Simulation summary

| Compound | Symmetry | Case | Method | Result |
|---|---|---|---|---|
| rubidium sodium chromium oxide Rb3NaCr2O8 | P-3m1 | - | r2SCAN | net moment 0.00 μB/atom |
| calcium aluminum nitride Ca3AlN3 | P2_1/c | - | AMSET (on r²SCAN's bands) | mobility of electrons in the photodiode 88.1 cm²/(V s); mobility of holes in the photodiode 2.4 cm²/(V s) |
| magnesium mercury selenide MgHg2Se3 | Imm2 | (0 1 0)-oriented surface | r²SCAN+rVV10 | ionization energy 6.05 eV |
| Sr3TaAs3O | Pnma | - | r2SCAN | energy of formation -1.70 eV/atom |
| ilmenite-type CuVO3 | R-3 | start: r²SCAN, carriers: electrons | G0W0 from r²SCAN, with spin-orbit coupling where it matters, at 300 K | density-of-states mass of the electrons by G0W0 10.7 mₑ |
| Sn2Se3 | Pnma | - | HSE06+D3 | theoretical least direct gap 0.62 eV; density 6.28 g/cm³; energy above competing phases 11 meV/atom |
| TbRhSb | Pnma | - | r2SCAN | energy of formation -1.13 eV/atom |
| Fe2Ga3Ge | Fd-3m | - | r2SCAN | volume 14.0 Å³/atom |
| yttrium indium oxide Y3InO6 | R-3 | - | r2SCAN | electronic permittivity 3.80; lowest optical vibration at Γ 98 cm⁻¹; highest vibration at Γ, with the longitudinal shift 628 cm⁻¹; lowest polar vibration 243 cm⁻¹; static birefringence 0.237 |
| yttrium copper telluride Y4CuTe3 | R-3m | - | HSE06 | volume 27.7 Å³/atom |
| GdCrO3 | Pnma | - | Boltzmann equation in r²SCAN+U | share of the lattice thermal conductivity that is tunnelling between modes at 300 K by the Boltzmann equation in r2SCAN+U 3.59 %; mean width of the phonons, as a share of their frequency, at 300 K by the Boltzmann equation in r2SCAN+U 1.44 % |
| nickel germanide Ni7Ge4 | Imm2 | - | r2SCAN | net moment 0.00 μB/atom |